Within DFT-HSE06, triclinic Cl2Hg2O in P-1, no. 2 is found to have a calculated least direct gap of 2.74 eV and a calculated band gap with spin-orbit coupling of 2.73 eV.
Within DFT-r2SCAN, trigonal Ge12Pd3Zr25 in P-31m, no. 162 is found to have a shear modulus of 64 GPa and a Young's modulus of 164 GPa.
The (130) surface of La2NiN in Cmcm (no spin) was studied in DFT-r2SCAN, where its work function equals 2.87 eV.
As measured, Zr5Si4 (P41212) has a density of 5.682 g/cm³ (X-ray). Within DFT-r2SCAN, Zr5Si4 in Pnma is found to have a density of 5.66 g/cm³, an energy above competing phases of 8 meV/atom, a cohesive energy of 6.18 eV/atom and a states at Fermi level of 0.43 per eV per atom.